[r²SCAN+rVV10] Rb3Bi3UTe8 (R-3m): mean atomic volume = 40.4 Å3/atom
[r²SCAN+rVV10] Zr4SiTe5 (C2/m, no. 12): second-order elastic constant C11 = 125 GPa, second-order elastic constant C12 = 21.7 GPa, second-order elastic constant C13 = 21.1 GPa, second-order elastic constant C22 = 115 GPa, second-order elastic constant C23 = 42.4 GPa, second-order elastic constant C33 = 104 GPa
[DFT (r2SCAN)] IrPtRbO6 (P312, no. 149): average Bader volume per Rb atom = 27.5 Å3, average Bader volume per Pt atom = 12.4 Å3, average Bader volume per Ir atom = 11.0 Å3, average Bader volume per O atom = 15.1 Å3
[DFT (r2SCAN)] MgIrP (P21/c), 193Ir Mössbauer spectrum: Ir Mössbauer isomer shift with respect to iridium metal = -0.19 mm/s
[DFT (r2SCAN)] V3CP (Pnma, no. 62): average Bader volume per V atom = 9.3 Å3, average Bader volume per C atom = 10.4 Å3, average Bader volume per P atom = 17.1 Å3
[DFT (r2SCAN)] Ga5Rh4Y2 (Fmmm, no. 69): real part of the relative permittivity at 633 nm = -0.46, imaginary permittivity ε″ at 633 nm = 17
[DFT (r2SCAN)] ZnAg6La2 (P-3m1, no. 164): interband contribution to ε_2 at 3 eV = 6.6, interband contribution to ε_2 at 5 eV = 6.9
[DFT (r2SCAN)] Al2ZnPtY (I4mm, no. 107): average Bader volume per Y atom = 16.1 Å3, average Bader volume per Pt atom = 33.9 Å3, average Bader volume per Zn atom = 23.1 Å3, average Bader volume per Al atom = 9.6 Å3
[r²SCAN+rVV10] LuGdSb2 (R-3m, no. 166): mean atomic volume = 28.9 Å3/atom
[r²SCAN+rVV10] Zr3In2Te6 (C2/m, no. 12): mean atomic volume = 30.7 Å3/atom
[r²SCAN+rVV10] Rb2ReBr2Cl4 (I4/mmm): average Rb Bader charge = 0.87 e, average Re Bader charge = 1.71 e, average Br Bader charge = -0.52 e, average Cl Bader charge = -0.60 e
[r²SCAN+rVV10] AlY4At5 (C2/m, no. 12): average Y Bader charge = 1.52 e, average Al Bader charge = -2.32 e, average At Bader charge = -0.75 e